Formula; Case; Theory; Remark; dTS(C-H), breaking bond [Å]; Magnitude of the imaginary vibrational wavenumber at the saddle point, slab kept rigid [1/cm]; net adsorbate charge at the transition state from Bader analysis [e]; ΔE_ZPE‡ for the forward reaction [eV]
reaction Rh(C2H4)2(acac)* → Rh(CH3C(O)CHC(CH2)O)(C2H4)2* + H* on Rh(111) precovered with 10.2 O per nm²; 1.57 nm² cell, acac: acetylacetonate; rev-vdW-DF2; -; 1.63; 872; 0.47; -0.17
CH₃CH₂I* → CH₂CH₂I* + H* on Ir(111) already carrying 11.6 × 10¹⁴ F adatoms/cm²; 1.03 nm² cell; rev-vdW-DF2; -; 1.57; 767; 0.82; -0.14
the reaction Ru(dmpd)2* → Ru(CH3C(CH2)CHC(CH2)CH2)(dmpd)* + H* on Ru(10-15) precovered with 11.8 H per nm²; 1.69 nm² cell, dmpd: 2,4-dimethylpentadienyl; rev-vdW-DF2; -; 1.61; 750; -0.57; -0.15
CH₃CH(CH₂)NCHCHNCH(CH₃)CH₃* → CH₃CH(CH₃)NCHCHNC(CH₂)CH₃* + H* on the Al-terminated NiAl(100) surface; -; rev-vdW-DF2; -; 1.44; 612; -3.47; -0.20
adsorbed CH₂CCHCCH₂ → adsorbed CH₂CCHCCH + adsorbed H on η2-CuAl(001) with Al/Cu termination, lattice axes labelled so that b < c < a; -; rev-vdW-DF2; -; 1.80; 904; -2.95; -0.21
reaction Mo(PhMe)2* → Mo(cyclo[C(CH2)CHCHCHCHCH])(PhMe)* + H* on Mo(110) precovered with 1.1 PhMe per nm²; 1.75 nm² cell; rev-vdW-DF2; the barrier may be far too high, as the path may not begin at the reactant's lowest pose; 1.45; 905; -0.93; -0.14
Ni(CH₂CHCH₂)₂* → Ni(CH₂CHCH₂)(CH₂CHCH)* + H* on Si-precovered Ni/Si-terminated NiSi(111) (2.6 Si/nm²); 1.16 nm² cell; rev-vdW-DF2; the barrier may be too low, as DFT didn't follow the whole path; 1.64; 798; -0.55; -0.13
cleavage of CH₃N(CH₂)CH₃* into CH₃N(CH₂)CH₂* and H* on the Al/Cu-terminated (101) surface of θ-phase CuAl₂; -; rev-vdW-DF2; -; 1.83; 698; -0.59; -0.19
reaction CH₃CH₂CH₂* → CH₃CH₂CH* + H* on Si-terminated ZrSi₂(021) (axes c < a < b); -; rev-vdW-DF2; -; 1.81; 856; -1.16; -0.17